First-principles data

At the a learned potential, on slabs that it relaxed and DFT didn't level, monoclinic SnCaSiO5 (No. 15) shows a mean surface energy of the equilibrium shape, from slabs that a learned potential relaxed and DFT didn't of 1.39 J/m², a share of the equilibrium shape on its main form of face, from slabs that a learned potential relaxed and DFT didn't of 32 %, a flatness of the equilibrium shape, from slabs that a learned potential relaxed and DFT didn't of 1.69, an elongation of the equilibrium shape, from slabs that a learned potential relaxed and DFT didn't of 1.02 and a sphericity of the equilibrium shape, from slabs that a learned potential relaxed and DFT didn't of 0.889.

At the a learned potential, on slabs that it relaxed and DFT didn't level, monoclinic TaCoTe2 (No. 14) shows a mean surface energy of the equilibrium shape, from slabs that a learned potential relaxed and DFT didn't of 0.45 J/m², a share of the equilibrium shape on its main form of face, from slabs that a learned potential relaxed and DFT didn't of 70 %, a flatness of the equilibrium shape, from slabs that a learned potential relaxed and DFT didn't of 4.8, an elongation of the equilibrium shape, from slabs that a learned potential relaxed and DFT didn't of 1.1 and a sphericity of the equilibrium shape, from slabs that a learned potential relaxed and DFT didn't of 0.63.

At the a learned potential, on slabs that it relaxed and DFT didn't level, triclinic In6Cd2Mg3 (No. 2) shows a mean surface energy of the equilibrium shape, from slabs that a learned potential relaxed and DFT didn't of 0.62 J/m², a share of the equilibrium shape on its main form of face, from slabs that a learned potential relaxed and DFT didn't of 19 %, a flatness of the equilibrium shape, from slabs that a learned potential relaxed and DFT didn't of 1.03, an elongation of the equilibrium shape, from slabs that a learned potential relaxed and DFT didn't of 1.02 and a sphericity of the equilibrium shape, from slabs that a learned potential relaxed and DFT didn't of 0.93.

According to a learned potential, on slabs that it relaxed and DFT didn't, monoclinic Mn3Ni2O8 (No. 12) has a mean surface energy of the equilibrium shape, from slabs that a learned potential relaxed and DFT didn't of 1.27 J/m², a share of the equilibrium shape on its main form of face, from slabs that a learned potential relaxed and DFT didn't of 30 %, a flatness of the equilibrium shape, from slabs that a learned potential relaxed and DFT didn't of 1.64, an elongation of the equilibrium shape, from slabs that a learned potential relaxed and DFT didn't of 1.03 and a sphericity of the equilibrium shape, from slabs that a learned potential relaxed and DFT didn't of 0.90.

According to a learned potential, on slabs that it relaxed and DFT didn't, tetragonal Ir2Ba3O7 (No. 139) has a mean surface energy of the equilibrium shape, from slabs that a learned potential relaxed and DFT didn't of 0.83 J/m², a share of the equilibrium shape on its main form of face, from slabs that a learned potential relaxed and DFT didn't of 50 %, a flatness of the equilibrium shape, from slabs that a learned potential relaxed and DFT didn't of 1.86, an elongation of the equilibrium shape, from slabs that a learned potential relaxed and DFT didn't of 1 and a sphericity of the equilibrium shape, from slabs that a learned potential relaxed and DFT didn't of 0.83.

At the a learned potential, on slabs that it relaxed and DFT didn't level, orthorhombic Pr5Ge2Te2 (No. 64) shows a mean surface energy of the equilibrium shape, from slabs that a learned potential relaxed and DFT didn't of 0.94 J/m², a share of the equilibrium shape on its main form of face, from slabs that a learned potential relaxed and DFT didn't of 35 %, a flatness of the equilibrium shape, from slabs that a learned potential relaxed and DFT didn't of 1.489, an elongation of the equilibrium shape, from slabs that a learned potential relaxed and DFT didn't of 1 and a sphericity of the equilibrium shape, from slabs that a learned potential relaxed and DFT didn't of 0.92.

According to a learned potential, on slabs that it relaxed and DFT didn't, NiV2O6 (P-1) has a mean surface energy of the equilibrium shape, from slabs that a learned potential relaxed and DFT didn't of 0.84 J/m², a share of the equilibrium shape on its main form of face, from slabs that a learned potential relaxed and DFT didn't of 20 %, a flatness of the equilibrium shape, from slabs that a learned potential relaxed and DFT didn't of 1.35, an elongation of the equilibrium shape, from slabs that a learned potential relaxed and DFT didn't of 1.06 and a sphericity of the equilibrium shape, from slabs that a learned potential relaxed and DFT didn't of 0.93.

According to a learned potential, on slabs that it relaxed and DFT didn't, tetragonal Ti2CsOTe2 (No. 123) has a mean surface energy of the equilibrium shape, from slabs that a learned potential relaxed and DFT didn't of 0.59 J/m², a share of the equilibrium shape on its main form of face, from slabs that a learned potential relaxed and DFT didn't of 40 %, a flatness of the equilibrium shape, from slabs that a learned potential relaxed and DFT didn't of 1.9, an elongation of the equilibrium shape, from slabs that a learned potential relaxed and DFT didn't of 1 and a sphericity of the equilibrium shape, from slabs that a learned potential relaxed and DFT didn't of 0.87.

According to a learned potential, on slabs that it relaxed and DFT didn't, monoclinic Mo2La5O12 (No. 12) has a mean surface energy of the equilibrium shape, from slabs that a learned potential relaxed and DFT didn't of 1.06 J/m², a share of the equilibrium shape on its main form of face, from slabs that a learned potential relaxed and DFT didn't of 54 %, a flatness of the equilibrium shape, from slabs that a learned potential relaxed and DFT didn't of 1.179, an elongation of the equilibrium shape, from slabs that a learned potential relaxed and DFT didn't of 1.15 and a sphericity of the equilibrium shape, from slabs that a learned potential relaxed and DFT didn't of 0.89.

At the a learned potential, on slabs that it relaxed and DFT didn't level, Ti3Al7 (C2/m) shows a mean surface energy of the equilibrium shape, from slabs that a learned potential relaxed and DFT didn't of 1.68 J/m², a share of the equilibrium shape on its main form of face, from slabs that a learned potential relaxed and DFT didn't of 40 %, a flatness of the equilibrium shape, from slabs that a learned potential relaxed and DFT didn't of 1.01, an elongation of the equilibrium shape, from slabs that a learned potential relaxed and DFT didn't of 1.05 and a sphericity of the equilibrium shape, from slabs that a learned potential relaxed and DFT didn't of 0.91.

At the a learned potential, on slabs that it relaxed and DFT didn't level, rhombohedral TlSbTe2 (No. 166) (face: (0 0 1)) shows a mean surface energy of the equilibrium shape, from slabs that a learned potential relaxed and DFT didn't of 0.36 J/m², a share of the equilibrium shape on its main form of face, from slabs that a learned potential relaxed and DFT didn't of 18 %, a flatness of the equilibrium shape, from slabs that a learned potential relaxed and DFT didn't of 1.09, an elongation of the equilibrium shape, from slabs that a learned potential relaxed and DFT didn't of 1, a sphericity of the equilibrium shape, from slabs that a learned potential relaxed and DFT didn't of 0.96 and a share of the equilibrium shape on {001}, from slabs that a learned potential relaxed and DFT didn't of 9 %.

According to a learned potential, on slabs that it relaxed and DFT didn't, orthorhombic IrNiO4 (No. 65) (face: (3 1 1)) has a mean surface energy of the equilibrium shape, from slabs that a learned potential relaxed and DFT didn't of 1.33 J/m², a share of the equilibrium shape on its main form of face, from slabs that a learned potential relaxed and DFT didn't of 40 %, a flatness of the equilibrium shape, from slabs that a learned potential relaxed and DFT didn't of 1.5, an elongation of the equilibrium shape, from slabs that a learned potential relaxed and DFT didn't of 1.1, a sphericity of the equilibrium shape, from slabs that a learned potential relaxed and DFT didn't of 0.88 and a share of the equilibrium shape on {311}, from slabs that a learned potential relaxed and DFT didn't of 23 %.

According to a learned potential, on slabs that it relaxed and DFT didn't, monoclinic Al2Se3 (No. 9) has a mean surface energy of the equilibrium shape, from slabs that a learned potential relaxed and DFT didn't of 0.62 J/m², a share of the equilibrium shape on its main form of face, from slabs that a learned potential relaxed and DFT didn't of 18 %, a flatness of the equilibrium shape, from slabs that a learned potential relaxed and DFT didn't of 1.03, an elongation of the equilibrium shape, from slabs that a learned potential relaxed and DFT didn't of 1.08 and a sphericity of the equilibrium shape, from slabs that a learned potential relaxed and DFT didn't of 0.94.

At the a learned potential, on slabs that it relaxed and DFT didn't level, hexagonal MnTl3O4 (No. 173) shows a mean surface energy of the equilibrium shape, from slabs that a learned potential relaxed and DFT didn't of 0.28 J/m², a share of the equilibrium shape on its main form of face, from slabs that a learned potential relaxed and DFT didn't of 59 %, a flatness of the equilibrium shape, from slabs that a learned potential relaxed and DFT didn't of 1, an elongation of the equilibrium shape, from slabs that a learned potential relaxed and DFT didn't of 1.76 and a sphericity of the equilibrium shape, from slabs that a learned potential relaxed and DFT didn't of 0.89.

According to a learned potential, on slabs that it relaxed and DFT didn't, hexagonal Zr5Ge3 (No. 193) has a mean surface energy of the equilibrium shape, from slabs that a learned potential relaxed and DFT didn't of 2.10 J/m², a share of the equilibrium shape on its main form of face, from slabs that a learned potential relaxed and DFT didn't of 31 %, a flatness of the equilibrium shape, from slabs that a learned potential relaxed and DFT didn't of 1.12, an elongation of the equilibrium shape, from slabs that a learned potential relaxed and DFT didn't of 1 and a sphericity of the equilibrium shape, from slabs that a learned potential relaxed and DFT didn't of 0.97.

According to a learned potential, on slabs that it relaxed and DFT didn't, RhCu7 (Fm-3m) (face: (1 0 0)) has a mean surface energy of the equilibrium shape, from slabs that a learned potential relaxed and DFT didn't of 2.00 J/m², a share of the equilibrium shape on its main form of face, from slabs that a learned potential relaxed and DFT didn't of 48 %, a flatness of the equilibrium shape, from slabs that a learned potential relaxed and DFT didn't of 1, an elongation of the equilibrium shape, from slabs that a learned potential relaxed and DFT didn't of 1, a sphericity of the equilibrium shape, from slabs that a learned potential relaxed and DFT didn't of 0.96 and a share of the equilibrium shape on {100}, from slabs that a learned potential relaxed and DFT didn't of 20.9 %.

At the a learned potential, on slabs that it relaxed and DFT didn't level, tetragonal CrBa3O5 (No. 140) shows a mean surface energy of the equilibrium shape, from slabs that a learned potential relaxed and DFT didn't of 0.86 J/m², a share of the equilibrium shape on its main form of face, from slabs that a learned potential relaxed and DFT didn't of 56 %, a flatness of the equilibrium shape, from slabs that a learned potential relaxed and DFT didn't of 1, an elongation of the equilibrium shape, from slabs that a learned potential relaxed and DFT didn't of 1.14 and a sphericity of the equilibrium shape, from slabs that a learned potential relaxed and DFT didn't of 0.934.

According to a learned potential, on slabs that it relaxed and DFT didn't, monoclinic InAg2Te3 (No. 9) has a mean surface energy of the equilibrium shape, from slabs that a learned potential relaxed and DFT didn't of 0.32 J/m², a share of the equilibrium shape on its main form of face, from slabs that a learned potential relaxed and DFT didn't of 21 %, a flatness of the equilibrium shape, from slabs that a learned potential relaxed and DFT didn't of 1.221, an elongation of the equilibrium shape, from slabs that a learned potential relaxed and DFT didn't of 1.01 and a sphericity of the equilibrium shape, from slabs that a learned potential relaxed and DFT didn't of 0.93.

According to a learned potential, on slabs that it relaxed and DFT didn't, monoclinic RbCu2(SO4)2(OH)·H2O (No. 8) has a mean surface energy of the equilibrium shape, from slabs that a learned potential relaxed and DFT didn't of 0.54 J/m², a share of the equilibrium shape on its main form of face, from slabs that a learned potential relaxed and DFT didn't of 26 %, a flatness of the equilibrium shape, from slabs that a learned potential relaxed and DFT didn't of 1.62, an elongation of the equilibrium shape, from slabs that a learned potential relaxed and DFT didn't of 1.09 and a sphericity of the equilibrium shape, from slabs that a learned potential relaxed and DFT didn't of 0.90.

At the a learned potential, on slabs that it relaxed and DFT didn't level, orthorhombic Zn2BaO3 (No. 36) shows a mean surface energy of the equilibrium shape, from slabs that a learned potential relaxed and DFT didn't of 0.97 J/m², a share of the equilibrium shape on its main form of face, from slabs that a learned potential relaxed and DFT didn't of 31 %, a flatness of the equilibrium shape, from slabs that a learned potential relaxed and DFT didn't of 1.15, an elongation of the equilibrium shape, from slabs that a learned potential relaxed and DFT didn't of 1.2 and a sphericity of the equilibrium shape, from slabs that a learned potential relaxed and DFT didn't of 0.92.

According to a learned potential, on slabs that it relaxed and DFT didn't, monoclinic Ga2Si2O7 (No. 14) has a mean surface energy of the equilibrium shape, from slabs that a learned potential relaxed and DFT didn't of 1.16 J/m², a share of the equilibrium shape on its main form of face, from slabs that a learned potential relaxed and DFT didn't of 42 %, a flatness of the equilibrium shape, from slabs that a learned potential relaxed and DFT didn't of 1.37, an elongation of the equilibrium shape, from slabs that a learned potential relaxed and DFT didn't of 1.05 and a sphericity of the equilibrium shape, from slabs that a learned potential relaxed and DFT didn't of 0.855.

At the a learned potential, on slabs that it relaxed and DFT didn't level, zircon-type VYO4 shows a mean surface energy of the equilibrium shape, from slabs that a learned potential relaxed and DFT didn't of 0.90 J/m², a share of the equilibrium shape on its main form of face, from slabs that a learned potential relaxed and DFT didn't of 62 %, a flatness of the equilibrium shape, from slabs that a learned potential relaxed and DFT didn't of 1, an elongation of the equilibrium shape, from slabs that a learned potential relaxed and DFT didn't of 1.7 and a sphericity of the equilibrium shape, from slabs that a learned potential relaxed and DFT didn't of 0.847.

At the a learned potential, on slabs that it relaxed and DFT didn't level, Mn2Co5SiB2 (P4/mbm) (face: (3 1 1)) shows a mean surface energy of the equilibrium shape, from slabs that a learned potential relaxed and DFT didn't of 2.81 J/m², a share of the equilibrium shape on its main form of face, from slabs that a learned potential relaxed and DFT didn't of 40 %, a flatness of the equilibrium shape, from slabs that a learned potential relaxed and DFT didn't of 1, an elongation of the equilibrium shape, from slabs that a learned potential relaxed and DFT didn't of 1.028, a sphericity of the equilibrium shape, from slabs that a learned potential relaxed and DFT didn't of 0.97 and a share of the equilibrium shape on {311}, from slabs that a learned potential relaxed and DFT didn't of 40 %.

According to a learned potential, on slabs that it relaxed and DFT didn't, tetragonal InTa2Ti2 (No. 139) (face: (1 0 5)) has a mean surface energy of the equilibrium shape, from slabs that a learned potential relaxed and DFT didn't of 2.25 J/m², a share of the equilibrium shape on its main form of face, from slabs that a learned potential relaxed and DFT didn't of 22 %, a flatness of the equilibrium shape, from slabs that a learned potential relaxed and DFT didn't of 1.188, an elongation of the equilibrium shape, from slabs that a learned potential relaxed and DFT didn't of 1, a sphericity of the equilibrium shape, from slabs that a learned potential relaxed and DFT didn't of 0.95 and a share of the equilibrium shape on {105}, from slabs that a learned potential relaxed and DFT didn't of 8 %.